Formula & Space group & System & Theory & Result \\
\hline
Ca$_{3}$MgZr$_{4}$(AsO$_{4}$)$_{8}$ & No. 121 & - & B3LYP & calculated electronic band gap 5.88 eV \\
Cs$_{2}$AgNbTe$_{4}$ & No. 70 & - & G₀W₀@r²SCAN (with r²SCAN's spin-orbit coupling added) & calculated spin-orbit-corrected G0W0 minimum direct gap 2.41 eV; calculated ΔE$_{g}$ (direct minus fundamental, SOC-corrected G0W0) 0.16 eV \\
ScZr$_{3}$N(100) & No. 221 & - & r2SCAN meta-GGA & r2SCAN molecular adsorption energy of H$_{2}$ -0.55 eV \\
CoNi$_{2}$AlSi$_{5}$(310) & No. 15 & non-spin-polarized & r2SCAN meta-GGA & work function 4.91 eV \\
SmHf2N3 & I4/mmm & - & r2SCAN meta-GGA & density ρ 11.73 g/cm³; energy relative to competing phases 157 meV/atom; total DOS at the Fermi energy 0.21 per eV per atom \\
Sn$_{5}$O$_{2}$(PO$_{4}$)$_{2}$ & No. 2 & - & r2SCAN meta-GGA & compression modulus 18 GPa \\
chalcopyrite MgSiAs$_{2}$ & - & - & r2SCAN meta-GGA & rigidity modulus 32 GPa; Young modulus 83 GPa \\
Ti3InN & Pm-3m & (310) surface & r²SCAN+rVV10 & work function 3.81 eV \\
Fe2WO6 & Pbcn & - & r2SCAN meta-GGA & density ρ 6.89 g/cm³; energy relative to competing phases 23 meV/atom; cohesive energy 5.76 eV atom⁻¹ \\
Sc$_{5}$AsSe$_{4}$ & No. 71 & - & r2SCAN meta-GGA & rigidity modulus 49 GPa; Young modulus 125 GPa \\
tetragonal Sr$_{3}$Ru$_{2}$O$_{7}$ & - & neutral vacancy on the O sublattice, under oxygen-rich conditions & r2SCAN meta-GGA & formation enthalpy 3.53 eV \\
InSbSe & No. 12 & - & r²SCAN+rVV10 & V/N 28.5 Å³/atom \\